Task: estimate the vdW-DF-C09 result for a (001)-oriented CuZn2P2O8 surface (P-1) (18.4 Å thick).
Answer: magnetic moment per atom 0.05 Bohr magnetons per atom

Task: estimate the r2SCAN result for Cd2Zn3SSe4 (C2).
Answer: ΔHf -0.83 eV per atom

Q: What does PBEsol give for a (010)-oriented TiCoNi2Al2 surface (Cmmm) (12.4 Å thick)?
A: The surface formation energy is 1.59 J/m^2.

Task: estimate the r2SCAN result for Sr2TaNbN2O4 (I4).
Answer: K0 133 GPa